Calculated properties

wurtzite BeO [P63mc], As on O's site, neutral, 1 unpaired electron by HSE06 (remark: its small supercell probably lowers the symmetry; from a small supercell, whose images affect the defect strongly) -> nearest-neighbor As–Be distance 1.96 Å, spring constant for stretching between arsenic and the closest beryllium atom 15.1 eV/Å², separation of arsenic from its 2nd nearest neighbouring beryllium atom 1.99 Å, radial As–Be force constant kr (2nd closest neighbouring Be atom) 13.2 eV/Å², d(As–Be) for the 3rd nearest Be atom 1.99 Å, k_stretch(As–Be) for the 3rd nearest Be 10.0 eV/Å²